Computed values

According to TASK, Li4SnS4 (lithium orthothiostannate) (I-4, #82) has a calculated TASK lowest direct band gap minus fundamental band gap of 0.09 eV.
According to r2SCAN+U+rVV10, KVMoCl6 (potassium vanadium molybdenum chloride) (P3, #143) has a maximum atomic magnetic moment μ_max of 2.41 μB, a saturation magnetic polarisation J_s of 0.00 T and an energetic preference for ferromagnetism over the lowest-lying alternative ordering of -148 meV per magnetic atom.
At the DFT-PBEsol level, the La-Ni-Sn compound La5Ni2Sn (I4/mcm, #140) shows a formation energy of -0.38 eV atom⁻¹.
According to DFT-r2SCAN, Sr3MnAsF5 (R3m, #160) has an average volume per atom of 18.2 Å³ per atom.